DFT results

r2SCAN meta-GGA predicts that TaNb3N4 [P-6m2] has an atomic volume of 10.8 Å³/atom. r2SCAN meta-GGA predicts that Na2AlO(BO3) [#33] has an atomic volume of 12.3 Å³/atom.